CaCuO2 (Cmmm), -1.5% biaxial strain in the (010) plane by HISS => cell volume per atom 11 Å³/atom